According to r2SCAN + spin-orbit coupling, monoclinic MnSbTe4 (C2/m) has an orbital moments (spins along [0.56 0 1], Mn) of 0.064 μB and an orbital moments (spins along b, Mn) of 0.057 μB.
At the r2SCAN level, orthorhombic Pd4PtZn3 (Pmmm) shows an absorption of a small sphere in water (400 to 700 nm) of 18 μm²/μm³ and an absorption of a small sphere in water (700 to 1350 nm) of 4.8 μm²/μm³.
According to r2SCAN, orthorhombic TiRuSi (Pnma) has a plasma frequency of 1.37 eV, a rms Fermi velocity of 2.19 ×10⁵ m/s, a resistivity times mean free path of 61.4 ×10⁻¹⁶ Ω m², a lowest plasma frequency of 1.12 eV, a highest plasma frequency of 1.51 eV and a resistivity times mean free path along best axis of 53.0 ×10⁻¹⁶ Ω m².
According to r2SCAN, Ni5GeP (P4/mmm) has a plasma frequency of 3.72 eV, a rms Fermi velocity of 3.16 ×10⁵ m/s, a resistivity times mean free path of 12.7 ×10⁻¹⁶ Ω m², a lowest plasma frequency of 3.59 eV, a highest plasma frequency of 3.97 eV and a resistivity times mean free path along best axis of 12.0 ×10⁻¹⁶ Ω m².
At the r2SCAN+rVV10 level, orthorhombic In6Br5Cl (Immm) shows a formation energy of -0.73 eV per atom.
According to r2SCAN+rVV10, triclinic MoSe4I (P-1) has a volume of 27.6 Å³ per atom.
At the r2SCAN level, monoclinic La2PdGa2 (C2/m) shows a states at the Fermi level per eV per atom of its element (La 5d) of 0.66, a states at the Fermi level per eV per atom of its element (La 4f) of 0.092, a states at the Fermi level per eV per atom of its element (Pd 4d) of 0.19, a states at the Fermi level per eV per atom of its element (Ga 4s) of 0.025 and a states at the Fermi level per eV per atom of its element (Ga 4p) of 0.63.
According to r2SCAN+rVV10, monoclinic C16H17NO4 (P21) has an electron mass (along a) of 9.8 m_e and an electron mass (along b) of 16 m_e.
According to r2SCAN, orthorhombic Sc6Ni2Te (Immm) has a states at Fermi level with spin-orbit coupling of 0.66 per eV per atom.
According to r2SCAN+U, K2Mn(SO4)2·2H2O (P-1) has a largest spin moment within a sphere of 4.29 μB.
At the r2SCAN level, Zr6MnSi2 (P-62m) shows a site moments (Mn) of 2.72 μB.
At the r2SCAN level, monoclinic Sc3Te2Se (C2/m) shows a states at the Fermi level per eV per atom of its element (Sc 3d) of 0.71, a states at the Fermi level per eV per atom of its element (Te 5s) of 0.005, a states at the Fermi level per eV per atom of its element (Te 5p) of 0.042 and a states at the Fermi level per eV per atom of its element (Se 4p) of 0.018.